an isolated pair of neutral Rh and W atoms, lowest electronic state found, head-on collision, by centre-of-mass energy by scalar-relativistic CCSD(T) (remark: not checked against measurements; less sure, as one determinant describes the pair poorly) → minimum internuclear distance at a collision energy of 300 eV 0.945 angstrom
SiCl2F2_ads → SiClF2_ads + Cl_ads on silicon-terminated TiSi2(111) with the C54 structure by RPBE//rev-vdW-DF2 (remark: not checked against measurements) → ΔE of reaction with adsorbates at infinite separation -0.15 eV
In-Ga-Zn oxide (amorphous, 3:1:2 metal atomic ratio), O atom (bonded to 4 In at 2.10 to 2.27 Å), undefected host, quenched structure no. 7 by HSE06 on r2SCAN geometries (remark: such values missed their lab check; a learned potential made the glass) → NQCC C_Q for ¹⁷O 2.32 MHz
the reaction cyclo[C(CH)CCCCHCH]* → cyclo[C(C)CCCCHCH]* + H* on Ru(10-15) by rev-vdW-DF2 (remark: not checked against measurements) → ΔE of reaction with adsorbates at infinite separation 0.01 eV
amorphous In-Ga-O with In:Ga = 1:2, Ga atom (neighbours O at 1.84, 1.85 and 1.87 Å; H at 1.56 Å; nearest metal Ga at 2.96 Å; 1.56 Å from the defect) at an O vacancy holding two H (charge 0; as two H on metals; the missing O was bonded to 4 Ga; nearest metals Ga at 1.6 Å, Ga at 2.1 Å, Ga at 2.3 Å, Ga at 2.3 Å and Ga at 3.2 Å) by LAK on r2SCAN geometries (remark: such values missed their lab check; a learned potential made the glass) → ⁷¹Ga quadrupole coupling constant (C_Q) -16.1 MHz, EFG asymmetry parameter η 0.45
OH⁻-induced splitting of the Si–N bond of the water-solvated silicon nitride cluster Si(NH2)2F-NHSiH3, 4 additional explicit water molecules, 1 M etchant, associative mechanism by ωB97M-V/C-PCM//B3LYP-D4 (remark: this method missed its lab check; in ωB97M-V/SMD it lies below a neighboring minimum, so is no barrier from that side) → ΔG‡ for Si-N cleavage with H transfer via TS3 measured from the separated reactants at 25 °C 19.6 kJ mol⁻¹
reaction CoCl2(g) → Co(s) + Cl2(g) by r2SCAN+rVV10//rev-vdW-DF2 (remark: this method missed its lab check, putting depositions too far uphill) → electronic energy change of the reaction, ΔE 1.02 eV, Δ_rG at 200 °C, p_i = 1 bar for every gas 1.23 eV, Δ_rG at 300 °C, p_i = 1 bar for every gas 1.28 eV, Δ_rG at 400 °C, p_i = 1 bar for every gas 1.32 eV
acetone adsorbed on hydroxylated anatase TiO2(001), with 4.7 terminal OH per nm², coverage 0.78 per nm², intact by r2SCAN+rVV10 (remark: the real surface's reconstruction is left out; at best metastable, as a reacted form is lower in r2SCAN+rVV10) → distortion energy of the surface on adsorption 0.12 eV, E(adsorbate in adsorbed geometry) − E(relaxed free adsorbate) 0.02 eV, adsorbate-surface interaction energy E_int at the adsorbed geometry -0.93 eV, E_ads,nl (nonlocal dispersion part of the adsorption energy) -0.20 eV